1. In$_{2}$SnSe (space group #122), (1 1 0)-oriented surface, 9.0 Å film: DFT (r2SCAN) calculated smallest valence-to-conduction band gap at the same k-point 0.859 eV
2. Ga$_{3}$NAsSb (space group #44), (1 0 0)-oriented surface, 5.6 Å film: HISS calculated smallest valence-to-conduction band gap at the same k-point 0.521 eV
3. TlGeI$_{3}$ (space group #62), (0 1 0)-oriented surface, 6.5 Å film: sX-LDA calculated smallest valence-to-conduction band gap at the same k-point 2.468 eV
4. ordered Cd$_{0.8}$Zn$_{0.2}$Se (space group #160), (11-20)-oriented surface, 6.3 Å film: DFT (PBEsol) calculated smallest valence-to-conduction band gap at the same k-point 1.536 eV
5. Sr$_{3}$As$_{2}$ (space group #71), (0 1 0)-oriented surface, 11.9 Å film: rev-vdW-DF2 calculated smallest valence-to-conduction band gap at the same k-point 0.179 eV
6. Ba2MgH6 (space group Fm-3m), (111) surface, 4.6 Å film: TASK (remark: doubtful: the result may have an error that comes from the set-up or the analysis) calculated smallest valence-to-conduction band gap at the same k-point 4.270 eV
7. Zn$_{3}$Sb$_{2}$ (space group #2), (1 0 0)-oriented surface, 12.7 Å film: hybrid DFT (HSE06) calculated smallest valence-to-conduction band gap at the same k-point 0.935 eV
8. Mg$_{2}$CdS$_{3}$ (space group #43), (0 1 0)-oriented surface, 18.1 Å film: hybrid DFT (HSE06) calculated smallest valence-to-conduction band gap at the same k-point 3.654 eV